Calculated properties

With r2SCAN, we obtain for Cs2CoS2F (P-3m1) a lowest zone-center optical phonon frequency (negative if imaginary) of 49.84 1/cm, an average high-frequency dielectric constant of 6.890 and a directionally averaged long-wavelength refractive index of 2.625.